DFT results

Crystal	Case	Method	Remark	Shortest bond length Ga-O [Å]	Longest bond length Ga-O [Å]	Bond length Ga-C (to the adsorbate) [Å]
InGaZnO4 (amorphous, 6.9 surface OH per nm²)	surface Ga atom (bonded to 3 O, and to C of the adsorbate; 1.0 Å below the adsorbate-free surface's top heavy atom) beside reacted GaMe3 (split into C2H6Ga (on O) and CH3 (on Ga)), coverage 0.86 per nm²	r²SCAN+rVV10	one small patch, and a learned potential made the glass; the surface is metastable, as it has a lower form; other products may be lower	1.87	1.96	1.95